{"compound": "FeB-type TiB", "system": "(001)-plane biaxial strain: +1.6%", "method": "AM05", "DOS within ~0.2 eV of EF [states/eV per atom]": 0.507}
{"compound": "MgScLuGe2", "space_group": "Cmmm", "system": "on the lattice of MgCeLuGe2", "method": "PBE", "DOS within ~0.2 eV of EF [states/eV per atom]": 0.314}
{"compound": "cubic MnFeCoSn", "space_group": "F-43m, No. 216", "system": "in the unit cell of MnFeCoGa", "method": "PBE", "DOS within ~0.2 eV of EF [states/eV per atom]": 0.623, "Fermi velocity averaged over the Fermi surface [10⁵ m/s]": 1.796, "near-EF spin polarization [%]": 85.71, "largest local spin magnetic moment μ_spin [μB]": 2.562}
{"compound": "tetragonal KFe2Se2", "space_group": "I4/mmm, No. 139", "system": "at a pressure of 1.5 GPa", "method": "PBE", "remark": "doubtful", "DOS within ~0.2 eV of EF [states/eV per atom]": 0.507}
{"compound": "cubic Sr2RuSnO6", "space_group": "Fm-3m, No. 225", "method": "RPBE", "DOS within ~0.2 eV of EF [states/eV per atom]": 0.407, "near-EF spin polarization [%]": -94.94, "largest local spin magnetic moment μ_spin [μB]": 1.316}
{"compound": "orthorhombic ZnB4Pb", "space_group": "Pmmm, No. 47", "method": "TPSS", "DOS within ~0.2 eV of EF [states/eV per atom]": 0.244}
{"compound": "rhombohedral MgY4ScFe2", "space_group": "R-3m, No. 166", "system": "in the unit cell of MgY4ScOs2", "method": "PBEsol", "DOS within ~0.2 eV of EF [states/eV per atom]": 1.534, "near-EF spin polarization [%]": -46.69, "largest local spin magnetic moment μ_spin [μB]": 2.054}
{"compound": "orthorhombic IrCo2Ni", "space_group": "Pmm2, No. 25", "method": "vdW-DF-C09", "DOS within ~0.2 eV of EF [states/eV per atom]": 1.161, "Fermi velocity averaged over the Fermi surface [10⁵ m/s]": 2.474, "near-EF spin polarization [%]": -21.52, "largest local spin magnetic moment μ_spin [μB]": 1.745}
{"compound": "trigonal Hf2WSiC4", "space_group": "P3m1, No. 156", "system": "at a pressure of 4 GPa", "method": "WC", "DOS within ~0.2 eV of EF [states/eV per atom]": 0.411}
{"compound": "hexagonal AgInSn2", "space_group": "P-6m2, No. 187", "method": "AM05", "remark": "doubtful", "DOS within ~0.2 eV of EF [states/eV per atom]": 0.441}
{"compound": "body-centered cubic Ta", "method": "WC", "DOS within ~0.2 eV of EF [states/eV per atom]": 1.313, "Fermi velocity averaged over the Fermi surface [10⁵ m/s]": 6.111}
{"compound": "cubic CeYAl4", "space_group": "F-43m, No. 216", "method": "LDA", "remark": "doubtful", "DOS within ~0.2 eV of EF [states/eV per atom]": 1.423}
{"compound": "cubic SnAg2Ga", "space_group": "Fm-3m, No. 225", "system": "at a pressure of 12 GPa", "method": "PBE", "DOS within ~0.2 eV of EF [states/eV per atom]": 0.399, "Fermi velocity averaged over the Fermi surface [10⁵ m/s]": 12.02}
{"compound": "SnSi2", "space_group": "Fm-3m", "method": "PBEsol", "DOS within ~0.2 eV of EF [states/eV per atom]": 0.596, "Fermi velocity averaged over the Fermi surface [10⁵ m/s]": 10.89, "ΔE (vs. P3m1 phase) [meV/atom]": 541.6}
{"compound": "L12 YAl3", "method": "LDA", "DOS within ~0.2 eV of EF [states/eV per atom]": 0.297, "Fermi velocity averaged over the Fermi surface [10⁵ m/s]": 8.087}
{"compound": "rhombohedral Mn3FeGe4", "space_group": "R3, No. 146", "method": "LAK", "DOS within ~0.2 eV of EF [states/eV per atom]": 0.486, "near-EF spin polarization [%]": -1.62, "largest local spin magnetic moment μ_spin [μB]": 2.885}
{"compound": "orthorhombic AuCuSn2", "space_group": "Pmma, No. 51", "system": "uniaxially strained by -1.5% along [010]", "method": "PBE+rVV10L", "DOS within ~0.2 eV of EF [states/eV per atom]": 0.363}
{"compound": "hexagonal HfSTe", "space_group": "P6_3mc, No. 186", "method": "LDA", "remark": "doubtful", "DOS within ~0.2 eV of EF [states/eV per atom]": 0.313}
{"compound": "Ca2CuO2Br2", "system": "nanosheet, under an in-plane biaxial strain of +0.8%", "method": "r2SCAN", "DOS within ~0.2 eV of EF [states/eV per atom]": 0.121, "E_strained − E_unstrained [meV/atom]": 1.516, "average in-plane stress (tensile positive) [N/m]": 1.413}
{"compound": "tetragonal SnGe3", "space_group": "P-4m2, No. 115", "method": "PBE", "DOS within ~0.2 eV of EF [states/eV per atom]": 0.067}
{"compound": "rhombohedral Ta3WC4", "space_group": "R-3m, No. 166", "method": "r2SCAN", "DOS within ~0.2 eV of EF [states/eV per atom]": 0.322}
{"compound": "orthorhombic Au2PbPSb", "space_group": "Amm2, No. 38", "system": "uniaxially strained by +3.6% along [010]", "method": "r2SCAN", "DOS within ~0.2 eV of EF [states/eV per atom]": 0.354}
{"compound": "LuGa3", "space_group": "Pm-3m", "system": "+1.5% uniaxial strain along [111]", "method": "PBE", "DOS within ~0.2 eV of EF [states/eV per atom]": 0.380, "Fermi velocity averaged over the Fermi surface [10⁵ m/s]": 7.941, "E_strained − E_unstrained [meV/atom]": 1.591, "uniaxial tensile stress (negative in compression) [GPa]": 1.671}
{"compound": "NbWS2Te2", "system": "sheet, -0.5% biaxial strain in its plane", "method": "PBEsol", "DOS within ~0.2 eV of EF [states/eV per atom]": 0.798}